The reaction Al(NH2)3* → Al vacancy + Al(NH2)3(g) at a top Al atom (originally bonded to 3 F and 3 O) on fluorinated α-Al2O3(0001), with 10.2 F per nm² (in a rebuilt form of the surface, 1.37 nm² cell) was studied in r2SCAN+rVV10 (remark: not checked against measurements; the surface has many rebuilt forms, and lower ones may exist), where its desorption energy (E_des) of the etch product equals 6.68 eV.

Within r2SCAN+rVV10//rev-vdW-DF2, the MoSi₂(110) surface step SiH₂CH₃(a) → SiHCH₃(a) + H(a) (tetragonal phase, Mo/Si-terminated) (remark: the same calculation in rev-vdW-DF2 missed its lab check) is found to have an activation energy from the adsorbed reactant of 0.20 eV.